Computed values

Crystal & Symmetry & Case & Functional & Remark & Result \\
\hline
Na$_{3}$Ba$_{3}$As$_{2}$Bi & P-62m, no. 189 & at 1.5 GPa & LDA & - & calculated band gap 0.72 eV \\
PtSn$_{2}$S$_{6}$ & P-3m1, no. 164 & - & r²SCAN+D3(BJ) & doubtful: two programs disagree under rev-vdW-DF2 & lattice constant c 17.06 Å \\